InSbGeS4 (No. 160) by r2SCAN+rVV10 -> hole effective mass (harmonic mean over directions) 0.730 m_0
MgHf2Sn (P4/mmm) by PET-MAD-S 1.6 (machine-learned potential) -> bulk modulus K 91 GPa
SrNbP2O8 (No. 12) by r2SCAN -> computed energy gap 0.00 eV
Sc3Co6CdIn2 (C2/m) by HSE06 -> ΔH_f 0.09 eV/atom
BaPtSn3 (No. 107) by PBEsol -> V/N 26.4 Å3/atom
SrPbTe2 (R-3m) by HSE06 (remark: doubtful: it includes the strain energy of another functional's geometry) -> ΔH_f -1.19 eV/atom
TiHfSSe3 (No. 156), at 0.5 GPa by TM -> electronic density of states near the Fermi level (within about 0.2 eV) 0.132 states/eV per atom
LaTiSi (No. 129) by HSE06 -> electronic density of states near the Fermi level (within about 0.2 eV) 0.906 states/eV per atom
AgAuCuZn (No. 47), at the lattice parameters of RhAuCuZn by rMS-RPBEl -> electronic density of states near the Fermi level (within about 0.2 eV) 0.278 states/eV per atom, mean Fermi velocity ⟨v_F⟩ 9.893 10⁵ m/s
AlGaSTe2 (No. 9) by PBEsol -> mean high-frequency relative permittivity 8.167, n_avg (long-wavelength limit, mean over directions) 2.858
Cr3Si-type Mo3Sn by r2SCAN+rVV10 -> ΔH_f 0.03 eV/atom
Cd2TiO4 (No. 12) by MACE-MPA-0+D3(BJ) (machine-learned potential) (remark: without LO-TO splitting) -> highest-frequency Γ mode without LO–TO splitting 668 1/cm
yttrium dialuminide (No. 191), ε_biax = +2% in the (0001) plane by MACE-MPA-0 (machine-learned potential) -> strain energy 8.271 meV atom⁻¹, mean biaxial stress (tension positive) 3.110 GPa
MnNi2Ga (P4/mmm) by HSE06 (remark: doubtful: it relaxed to a cell whose proportions differ from the given one's by over 8%) -> V/N 12.5 Å3/atom
LaAuSb (No. 156) by PBEsol -> bulk modulus K 77 GPa
dihafnium nitride (No. 58) by PBEsol -> ΔH_f -1.35 eV/atom
MgHgZnTe3 (No. 8) by PBEsol -> hole effective mass (harmonic mean over directions) 0.178 m_0, Voigt–Reuss–Hill shear modulus 15.34 GPa, aggregate Young's modulus Y (VRH) 41.02 GPa, Poisson's ratio (Voigt–Reuss–Hill average) 0.337, longitudinal sound velocity v_l (polycrystalline) 3.266 km/s
CaAuZn2Pb (No. 107) by MACE-MPA-0 (machine-learned potential) -> lowest optical-branch frequency at the BZ center (negative for an imaginary mode) 37.42 1/cm
strontium phosphide (No. 12) by PET-OMat-S (machine-learned potential) -> Voigt–Reuss–Hill shear modulus 17.35 GPa, aggregate Young's modulus Y (VRH) 44.49 GPa, highest Gamma-point phonon wavenumber of the calculated cell 278.2 1/cm, Poisson's ratio (Voigt–Reuss–Hill average) 0.282, longitudinal sound velocity v_l (polycrystalline) 4.176 km/s, transverse elastic wave velocity in the polycrystal 2.301 km/s
AgPbSeF (No. 129), ε_biax = -1.5% in the (001) plane by r2SCAN -> out-of-plane strain normal to (001) 1.985 %
CoNiGeSi3 (R3m), -0.8% uniaxial strain along [0001] by revTPSS -> electronic density of states near the Fermi level (within about 0.2 eV) 0.204 states/eV per atom
tetragonal silver gallium sulfide, uniaxial strain ε = +0.75% along [001] by HSE06 -> computed direct band gap 2.221 eV, strain energy 0.140 meV atom⁻¹, axial stress under uniaxial loading (tensile positive) 0.273 GPa; vs lab value: unstrained AgGaS2 (chalcopyrite, I-42d): band gap = 2.7 eV (298 K)
NbW3 (No. 71), at 4 GPa by r2SCAN -> electronic density of states near the Fermi level (within about 0.2 eV) 0.370 states/eV per atom, mean Fermi velocity ⟨v_F⟩ 8.115 10⁵ m/s
HfZr2TiO8 (No. 111), ε_biax = -0.5% in the (100) plane by r2SCAN -> ε_s 29.5